Computed values

MnFe$_2$Co$_2$ (010) surface [No. 44], 3.5 Å film; PBEsol; vacuum work function 4.68 eV
MnVO$_4$ [No. 63]; PBEsol; density of states N(E) averaged over approximately E$_F$ ± 0.4 eV 0.432 states/eV per atom; DOS spin polarization near E$_F$ -58.05 %; maximum local spin moment 1.805 Bohr magnetons
TiNbC$_2$ [No. 166], neutral Nb vacancy (VNb), 28-atom cell; r2SCAN; density of states N(E) averaged over approximately E$_F$ ± 0.4 eV 0.243 states/eV per atom
CdPbSSe (11$\bar{2}$0) surface [No. 160], 4.1 Å film; HSE06@PBE; EA 3.02 eV